Relaxed structures from a DFT study of the aqueous cleavage of the Si-C bond of SiF3-C6H5 (a cluster model of a low-k film, as made or after a plasma) by OH⁻; 3 further explicit waters

They can include metastable forms and fragments. Learned potentials proposed many of the starting structures.

The reactants' complex (6 C, 3 F, 12 H, 4 O and 1 Si atoms, charge -1, singlet), relaxed in B3LYP-D4 in a continuum of water:
26
pbc="F F F"
F 1.828 -3.013 2.029
Si 1.216 -2.341 0.693
F 2.539 -2.123 -0.172
F 0.351 -3.552 0.113
C 0.291 -0.848 1.185
C -1.052 -0.955 1.594
C -1.763 0.183 1.983
C -1.141 1.437 1.968
C 0.194 1.552 1.566
C 0.908 0.417 1.176
O -0.076 2.461 -1.893
O 0.372 -1.418 -1.695
O 2.003 0.882 -2.259
O -1.571 0.435 -1.563
H -1.553 -1.927 1.603
H -2.806 0.092 2.296
H -1.699 2.327 2.269
H 0.68 2.53 1.553
H 1.948 0.522 0.857
H -0.332 2.918 -2.706
H -0.408 -0.797 -1.641
H 0.128 -2.088 -2.35
H 1.586 0.009 -2.118
H 1.229 1.526 -2.145
H -0.986 1.295 -1.694
H -1.887 0.476 -0.648

The products' complex (6 C, 3 F, 12 H, 4 O and 1 Si atoms, charge -1, singlet), relaxed in B3LYP-D4 in a continuum of water:
26
pbc="F F F"
F 1.246 2.306 1.658
Si 1.904 1.598 0.25
F 3.392 2.113 0.726
F 2.617 0.901 -1.144
C -0.43 -0.314 -2.239
C -1.502 0.04 -1.412
C -1.923 -0.831 -0.401
C -1.272 -2.056 -0.217
C -0.195 -2.408 -1.039
C 0.224 -1.537 -2.052
O 1.398 0.099 0.795
O -0.296 -0.65 2.811
O 0.963 2.619 -0.672
O -1.393 1.921 2.457
H -2.009 0.998 -1.555
H -2.76 -0.554 0.245
H -1.603 -2.738 0.572
H 0.316 -3.363 -0.893
H 1.065 -1.811 -2.696
H -0.532 2.241 2.126
H 1.52 -0.617 0.154
H 0.329 -0.406 2.085
H 1.06 2.474 -1.624
H -0.099 0.367 -3.027
H -1.193 0.98 2.654
H -0.826 -1.372 2.442

An intermediate (6 C, 3 F, 12 H, 4 O and 1 Si atoms, charge -1, singlet), relaxed in B3LYP-D4 in a continuum of water:
26
pbc="F F F"
F 1.553 1.647 0.812
Si 2.248 0.26 0.015
F 3.087 -1.052 -0.724
F 3.321 1.296 -0.689
C 0.645 -0.124 -0.873
C -0.064 0.859 -1.588
C -1.281 0.567 -2.214
C -1.826 -0.718 -2.118
C -1.139 -1.71 -1.41
C 0.089 -1.416 -0.807
O 2.566 -0.369 1.541
O 0.309 -0.963 3.152
O -1.96 -0.219 1.647
O -1.016 2.342 1.305
H 0.334 1.875 -1.659
H -1.808 1.346 -2.771
H -2.783 -0.946 -2.596
H -1.558 -2.717 -1.331
H 0.613 -2.208 -0.263
H 3.052 -1.206 1.512
H -0.083 2.12 1.089
H -0.48 -0.727 2.615
H -1.685 0.715 1.478
H -1.844 -0.665 0.792
H -1.368 2.736 0.492
H 1.077 -0.725 2.591

An intermediate (6 C, 3 F, 12 H, 4 O and 1 Si atoms, charge -1, singlet), relaxed in B3LYP-D4 in a continuum of water:
26
pbc="F F F"
F -1.209 2.608 -1.485
Si -0.015 1.405 -1.556
F 0.249 1.661 -3.237
F 1.236 2.546 -1.275
C -0.056 0.894 0.295
C -1.282 0.638 0.941
C -1.347 0.247 2.284
C -0.172 0.096 3.028
C 1.06 0.356 2.417
C 1.108 0.755 1.076
O 1.567 0.054 -1.83
O -1.322 -2.256 -0.813
O -1.132 0.111 -1.982
O 1.36 -2.232 -0.435
H -2.217 0.739 0.383
H -2.318 0.056 2.751
H -0.215 -0.216 4.075
H 1.987 0.251 2.988
H 2.084 0.954 0.627
H 1.625 -0.187 -2.768
H 0.372 -2.329 -0.487
H -1.791 -2.114 0.024
H -1.31 0.074 -2.932
H -1.289 -1.35 -1.243
H 1.532 -1.953 0.478
H 1.497 -0.808 -1.327
